Simulation summary

crystal	space group	theory	remark	energy relative to the ordered Immm structure [meV/atom]
GeO₈Sn₃	#65	MACE-MPA-0 (machine-learned potential)	-	-4.346
Sn3S2Se	C2/c	DFT-PBEsol	-	-0.549
AlN₃Sc₂	#12	DFT-PBEsol	doubtful: it includes the strain energy of another functional's geometry	-8.888
GeO₈Si₂Sn	#47	MS2	doubtful: it includes the strain energy of another functional's geometry	13.47
Bi₂O₈SbTa	#47	MACE-MPA-0 (machine-learned potential)	-	-2.556
Co₂NiSi₆	#15	DFT (r2SCAN)	doubtful: it includes the strain energy of another functional's geometry	-0.044
InN₃Sc₂	#12	DFT (LDA)	doubtful: it includes the strain energy of another functional's geometry	-3.256
N₃Sc₂Y	#15	PBE+rVV10L	doubtful: it includes the strain energy of another functional's geometry	-0.146
Mg₂O₃Zn	#12	MACE-MPA-0 (machine-learned potential)	-	0.144
Hf₂O₈SiSn	#44	SevenNet-l3i5 (machine-learned potential)	-	26.61
Pb3SeTe2	C2/c	GFN1-xTB (tight binding)	-	-10.55
GeO₈Si₃	#65	DFT (r2SCAN)	doubtful: it includes the strain energy of another functional's geometry	-2.810
ZrTa2C3	C2/m	revPBE	doubtful: it includes the strain energy of another functional's geometry	-9.230
Li₂O₂Pd	#15	MACE-MPA-0 (machine-learned potential)	-	265.5